thermal ALD of Rh on Rh(111) from [RhCl(CO)2]2, then AlH3(N(CH3)3), doses: 10 Pa for 2 s then 100 Pa for 10 s, with 5 s purges by a mean-field microkinetic model on rev-vdW-DF2 (worse than guessing on published processes) (remark: this model missed its lab check; the model has no sink for the precursor's carbon, so any that stays limits growth; some by-products' volatility is assumed; saturation is unsure, as dense layers rebuild the surface; by-products leave only because the model's crowding weakens their binding; unlimited, CVD-like growth from an endless supply of gas, off the film's composition, with solid C favoured; the co-reactant alone keeps depositing its own metal) => net Rh growth per cycle (300 °C) 90 atoms/nm², net Rh growth per cycle (400 °C) 100 atoms/nm²